We ran r2SCAN+rVV10 on a shorted capacitor of polar (Pca21) Hf0.5Zr0.5O2 (111) between Rh(111) electrodes (6 cation planes thick, ordered alloy, fcc Rh strained to fit the film, abrupt single-domain model, polarization counted from cubic fluorite, with 1/2 O removed for each outermost cation at its top interface, polarized away from the top interface, at the interface that the polarization points toward) (remark: not checked against measurements) and found that its areal density of Hf(film)–Rh(electrode) contacts is 13.3 per nm², its minimum distance between Hf in the film and Rh in the electrode is 2.89 Å and its ⟨d⟩ of Hf(film)–Rh(electrode) contacts is 3.22 Å.